Simulation summary

| formula | space group | system | functional | remark | result |
|---|---|---|---|---|---|
| TiSiN2O | Cc | - | MACE-MPA-0+D3(BJ) (machine-learned potential) | doubtful: it relaxed to a cell whose proportions differ from the given one's by over 8% | energy of formation -1.77 eV per atom |
| Mg3ZnS3Se | Amm2 | - | PBE | - | density 2.802 g/cm³; mean distance to the nearest neighbour 2.428 Å; lattice constant a 4.041 Å; lattice constant b 8.060 Å; lattice constant c 11.41 Å; mean distance from Zn to its 4 nearest neighbours 2.432 Å |
| PdNiSi (10-10) | P-62m | 10.7-Å-thick slab | PBE | - | calculated band gap 0.00 eV |
| SnGeO4 (100) | I-4m2 | 3.9-Å-thick slab | RPBE | - | electron affinity 5.06 eV |
| delta-Ni2Al3 (0001) | - | 19.7-Å-thick slab | LDA | - | surface energy 1.90 J/m² |
| As2Te3 | - | neutral Te-on-As antisite defect (Te_As) in a sheet, 30-atom supercell | PBEsol | doubtful: it relaxed to a cell whose proportions differ from the given one's by over 8% | electron affinity 4.18 eV |
| SO6I2 | C2/c | - | PBEsol | doubtful: it includes the strain energy of another functional's geometry | energy of formation -0.85 eV per atom |
| Hf2Ge | I4/mcm | neutral vacancy on the Ge sublattice (V_Ge), supercell of 24 atoms, under germanium-rich conditions | PET-MAD-S 1.6 (machine-learned potential) | - | defect formation energy 2.89 eV |